Calculated properties

When the reaction [C2H3O2]* + RuCp2 → C5H5* + [C2H3O2]Ru(C5H5) (RuCp2 = bis(cyclopentadienyl)ruthenium) at a full inhibitor layer of acetic acid (bound by AcOH + OH* → C2H3O2* + H2O; 3.4 per nm²) on amorphous SiO2 with 4.1 OH/nm² (1.45 nm² surface unit cell) is calculated with rev-vdW-DF2//r2SCAN+rVV10 (remark: not checked against measurements; one patch of a glass that a learned potential made; the slab has a lower form), the reaction energy (from the separated reactants to the adsorbed products) is 1.20 eV.
We ran LDA on monoclinic P21/c ZrO2 with 6.25% cation-site Al doping and 1.56% of O sites vacant for charge compensation (lattice-matched to the polar phase's (001) plane under -3% biaxial strain, own minimum-energy orientation, cation disorder from a single Zr30Al2O63 SQS) (remark: not checked against measurements) and found that its energy relative to the polar Pca21 film is -19.2 meV per formula unit.